First-principles data

ωB97M-V//r2SCAN+rVV10 run on LiF bulk in Fm-3m, etch reaction LiF(s) + H2O(g) → Li(OH)(g) + HF(g) (remark: only r2SCAN+rVV10 has a lab check's verdict) finished: overall reaction energy per atom removed = 3.69 eV
r2SCAN+rVV10 run on MgF2(110), reaction Mg* + 2 F* + C2H6(g) → Mg vacancy + MgF(C2H5)(g) + HF(g) at a top Mg atom (originally bonded to 5 F), 1.58 nm² cell (remark: this method missed its lab check on which materials etch) finished: overall reaction energy per atom removed = 8.43 eV
ωB97M-V//r2SCAN+rVV10 run on ScF3 bulk in Pm-3m, etch reaction ScF3(s) + Hdmae(g) → ScF2(dmae)(g) + HF(g) (dmae = 2-dimethylaminoethoxide) (remark: only r2SCAN+rVV10 has a lab check's verdict) finished: overall reaction energy per atom removed = 3.30 eV
RPBE//r2SCAN+rVV10 run on SrF2 bulk in Fm-3m, etch reaction SrF2(s) + NH3(g) → SrF2(NH3)(g) (remark: only r2SCAN+rVV10 has a lab check's verdict) finished: overall reaction energy per atom removed = 2.63 eV
rev-vdW-DF2//r2SCAN+rVV10 run on MgCl2 bulk in R-3m, etch reaction MgCl2(s) + 2 Hdmae(g) → Mg(dmae)2(g) + 2 HCl(g) (dmae = 2-dimethylaminoethoxide) (remark: only r2SCAN+rVV10 has a lab check's verdict) finished: overall reaction energy per atom removed = 2.67 eV
ωB97M-V//r2SCAN+rVV10 run on CuCl bulk in F-43m, etch reaction CuCl(s) + dmpe(g) → CuCl(dmpe)(g) (dmpe = 1,2-bis(dimethylphosphino)ethane) (remark: only r2SCAN+rVV10 has a lab check's verdict) finished: overall reaction energy per atom removed = -0.10 eV
ωB97M-V//r2SCAN+rVV10 run on BaF2(111), reaction Ba* + 2 F* + Ga(NMe2)3(g) → Ba vacancy + BaF(NMe2)(g) + GaF(NMe2)2(g) at a top Ba atom (originally bonded to 7 F), cell area 1.48 nm² (remark: r2SCAN+rVV10 missed its lab check on which materials etch) finished: overall reaction energy per atom removed = 7.22 eV
rev-vdW-DF2//r2SCAN+rVV10 run on amorphous HfOF2 model, reaction Hf* + 4 F* + TMEDA(g) → Hf vacancy + HfF4(TMEDA)(g) (TMEDA = tetramethylethylenediamine) at a top Hf atom (originally bonded to 6 F), cell area 1.39 nm² (remark: not checked against measurements; one site of one small amorphous model) finished: overall reaction energy per atom removed = 0.41 eV
ωB97M-V//r2SCAN+rVV10 run on SnF4(001), reaction Sn* + 4 F* + Hacnac(g) → Sn vacancy + SnF3(acnac)(g) + HF(g) (acnac = 4-iminopent-2-en-2-olate) at a top Sn atom (originally bonded to 6 F), cell area 1.65 nm² (remark: r2SCAN+rVV10 missed its lab check on which materials etch) finished: overall reaction energy per atom removed = 3.59 eV
HSE06-D3(BJ)//r2SCAN+rVV10 run on GaF3 bulk in R-3c, etch reaction GaF3(s) + CF3COOH(g) → GaF2(CF3COO)(g) + HF(g) (remark: only r2SCAN+rVV10 has a lab check's verdict) finished: overall reaction energy per atom removed = 2.22 eV
RPBE//r2SCAN+rVV10 run on bulk MnCl2 in R-3m, etch reaction MnCl2(s) + CH3SH(g) → MnCl(SCH3)(g) + HCl(g) (remark: only r2SCAN+rVV10 has a lab check's verdict) finished: overall reaction energy per atom removed = 1.53 eV
RPBE//r2SCAN+rVV10 run on elemental Ni in bulk form in Fm-3m, etch reaction Ni(s) + 2 Htfac(g) → Ni(tfac)2(g) + H2(g) (tfac = trifluoroacetylacetonate) (remark: only r2SCAN+rVV10 has a lab check's verdict; another spin state is close in energy) finished: overall reaction energy per atom removed = 0.59 eV
RPBE//r2SCAN+rVV10 run on fluorinated monoclinic HfO2(-111), with 18.3 F per nm², reaction Hf* + 4 F* + 2 NH3(g) → Hf vacancy + HfF2(NH2)2(g) + 2 HF(g) at a top Hf atom (originally bonded to 6 F; already out on the surface, 6.3 Å from its lattice site), in a rebuilt form of the surface, 1.31 nm² cell (remark: r2SCAN+rVV10 missed its lab check on which materials etch; the surface has many rebuilt forms, and lower ones may exist; the surface is metastable, as it has a lower form) finished: overall reaction energy per atom removed = 3.31 eV
HSE06-D3(BJ)//r2SCAN+rVV10 run on β-ZrF4(100) with one additional formula unit of ZrF4, reaction Zr* + 4 F* + SiBr4(g) → ZrF3Br(g) + SiFBr3(g) at the added Zr atom (originally bonded to 6 F), cell area 1.54 nm² (remark: r2SCAN+rVV10 missed its lab check on which materials etch) finished: overall reaction energy per atom removed = 1.35 eV
HSE06-D3(BJ)//r2SCAN+rVV10 run on LaCl3 bulk in P63/m, etch reaction LaCl3(s) + H2O(g) → LaCl2(OH)(g) + HCl(g) (remark: only r2SCAN+rVV10 has a lab check's verdict) finished: overall reaction energy per atom removed = 4.22 eV
rev-vdW-DF2//r2SCAN+rVV10 run on InF3 bulk in R-3c, etch reaction InF3(s) + PEt3(g) → InF3(PEt3)(g) (remark: only r2SCAN+rVV10 has a lab check's verdict) finished: overall reaction energy per atom removed = 1.19 eV
HSE06-D3(BJ)//r2SCAN+rVV10 run on CaF2 bulk in Fm-3m, etch reaction CaF2(s) + CH3OH(g) → CaF(OCH3)(g) + HF(g) (remark: only r2SCAN+rVV10 has a lab check's verdict) finished: overall reaction energy per atom removed = 5.20 eV
r2SCAN+rVV10 run on CuCl2(001), reaction Cu* + 2 Cl* + Hdmae(g) → Cu vacancy + CuCl(dmae)(g) + HCl(g) (dmae = 2-dimethylaminoethoxide) at a top Cu atom (originally bonded to 4 Cl), 1.67 nm² cell (remark: this method missed its lab check on which materials etch; a lower magnetic state may exist) finished: overall reaction energy per atom removed = 3.23 eV
RPBE//r2SCAN+rVV10 run on Rh(111) with a single adatom, reaction Rh* + 3 Hacac(g) → Rh(acac)3(g) + 1.5 H2(g) at the added Rh atom (originally bonded to 3 Rh), cell area 1.55 nm² (remark: not checked against measurements; its electronic state is in doubt; r2SCAN+rVV10's magnetism here may be an artefact) finished: overall reaction energy per atom removed = 0.01 eV
HSE06-D3(BJ)//r2SCAN+rVV10 run on (11-20) surface of α-AlF3, reaction Al* + 3 F* + 2 HI(g) → Al vacancy + AlFI2(g) + 2 HF(g) at a top Al atom (originally bonded to 5 F), cell area 1.39 nm² (remark: r2SCAN+rVV10 missed its lab check on which materials etch) finished: overall reaction energy per atom removed = 4.32 eV
ωB97M-V//r2SCAN+rVV10 run on fluorine-passivated α-Al2O3(0001) with 15.3 fluorine atoms per nm², reaction Al* + 3 F* + CH3SH(g) → Al vacancy + AlF2(SCH3)(g) + HF(g) at a top Al atom (originally bonded to 3 O and 3 F), cell area 1.37 nm² (remark: r2SCAN+rVV10 missed its lab check on which materials etch) finished: overall reaction energy per atom removed = 5.40 eV
rev-vdW-DF2//r2SCAN+rVV10 run on PbF2 bulk in Fm-3m, etch reaction PbF2(s) + TMEDA(g) → PbF2(TMEDA)(g) (TMEDA = tetramethylethylenediamine) (remark: only r2SCAN+rVV10 has a lab check's verdict) finished: overall reaction energy per atom removed = 0.99 eV
rev-vdW-DF2//r2SCAN+rVV10 run on β-ZrF4(100) with one additional formula unit of ZrF4, reaction Zr* + 4 F* + 2 Si(CH3)3(OCH3)(g) → ZrF2(OCH3)2(g) + 2 SiF(CH3)3(g) at the added Zr atom (originally bonded to 6 F), cell area 1.54 nm² (remark: r2SCAN+rVV10 missed its lab check on which materials etch) finished: overall reaction energy per atom removed = 1.10 eV
ωB97M-V//r2SCAN+rVV10 run on Ga2O3 bulk in C2/m, etch reaction 1/2 Ga2O3(s) + 3 HCl(g) + CH3CN(g) → GaCl3(CH3CN)(g) + 1.5 H2O(g) (remark: only r2SCAN+rVV10 has a lab check's verdict) finished: overall reaction energy per atom removed = -0.88 eV
r2SCAN+rVV10 run on FeF3(01-12) at its fivefold site, reaction Fe* + 3 F* + 3 HCl(g) → Fe vacancy + FeCl3(g) + 3 HF(g) at a top Fe atom (originally bonded to 5 F), 1.33 nm² cell (remark: this method missed its lab check on which materials etch) finished: overall reaction energy per atom removed = 3.91 eV
rev-vdW-DF2//r2SCAN+rVV10 run on clean (01-12)-oriented α-Fe2O3 slab, reaction Fe* + 3 CH3OH(g) → Fe vacancy holding 3 H + Fe(OCH3)3(g) at a top Fe atom (originally bonded to 5 O), cell area 1.35 nm² (remark: r2SCAN+rVV10 missed its lab check on which materials etch) finished: overall reaction energy per atom removed = 0.57 eV
ωB97M-V//r2SCAN+rVV10 run on CuI(110), reaction Cu* + I* + PMe3(g) → Cu vacancy + CuI(PMe3)(g) at a top Cu atom (originally bonded to 3 I), cell area 1.52 nm² (remark: not checked against measurements; includes a rearrangement of the surface; the vacancy's form may be peculiar to r2SCAN+rVV10) finished: overall reaction energy per atom removed = 1.86 eV
HSE06-D3(BJ)//r2SCAN+rVV10 run on Cr2O3 bulk in R-3c, etch reaction 1/2 Cr2O3(s) + 3 HCOOH(g) → Cr(HCOO)3(g) + 1.5 H2O(g) (remark: only r2SCAN+rVV10 has a lab check's verdict; the last uptake includes an O atom's return to its site) finished: overall reaction energy per atom removed = 0.86 eV
HSE06-D3(BJ)//r2SCAN+rVV10 run on fivefold site of CrF3(01-12), reaction Cr* + 3 F* + 3 Hhfac(g) → Cr vacancy + Cr(hfac)3(g) + 3 HF(g) at a top Cr atom (originally bonded to 5 F), cell area 1.27 nm² (remark: r2SCAN+rVV10 missed its lab check on which materials etch; includes a rearrangement of the surface) finished: overall reaction energy per atom removed = 3.34 eV
rev-vdW-DF2//r2SCAN+rVV10 run on Fe(110) with an adatom, reaction Fe* + 2 HCl(g) + NH3(g) → FeCl2(NH3)(g) + H2(g) at the added Fe atom (originally bonded to 4 Fe), 1.44 nm² cell (remark: not checked against measurements) finished: overall reaction energy per atom removed = -0.99 eV
rev-vdW-DF2//r2SCAN+rVV10 run on ZnF2(110), reaction Zn* + 2 F* + H2O(g) → Zn vacancy + ZnF(OH)(g) + HF(g) at a top Zn atom (originally bonded to 5 F), 1.65 nm² cell (remark: r2SCAN+rVV10 missed its lab check on which materials etch) finished: overall reaction energy per atom removed = 3.35 eV
r2SCAN+rVV10 run on fluorinated bixbyite In2O3(111), with 3.4 F per nm², reaction In* + 3 F* + PEt3(g) → In vacancy + InF3(PEt3)(g) at a top In atom (originally bonded to 3 O and 3 F), 1.78 nm² cell (remark: not checked against measurements) finished: overall reaction energy per atom removed = 4.70 eV